Simulation summary

## Al3Ru2 (I4/mmm, tetragonal), Na impurity, rich limits from the elemental reference phases or the onset of spontaneous vacancy formation, neglecting secondary compound phases
optB86b-vdW on r2SCAN geometries results
remark: the same calculation in r2SCAN missed its lab check; this route is in doubt
equilibrium activation energy Q for diffusion via Ru vacancies in the Ru-rich limit, measured from its lowest-energy site: 5.90 eV
Ru-rich equilibrium activation enthalpy of diffusion via V_Al, with its most stable site as the zero of energy: 2.79 eV
Al-rich equilibrium activation enthalpy of diffusion via V_Ru, with its most stable site as the zero of energy: 3.23 eV
equilibrium activation energy Q for diffusion via Al vacancies in the Al-rich limit, measured from its lowest-energy site: 5.69 eV

## RuAl (Pm-3m), dissolved Sb, rich limits set by the pure elements or spontaneous vacancies, ignoring other compounds
optB86b-vdW on r2SCAN geometries results
remark: the same calculation in r2SCAN missed its lab check; may not be converged with the cell's size; this route is in doubt
equilibrium activation energy Q for diffusion via Ru vacancies in the Ru-rich limit, measured from its lowest-energy site: 5.70 eV
Al-rich equilibrium activation enthalpy of diffusion via V_Ru, with its most stable site as the zero of energy: 2.65 eV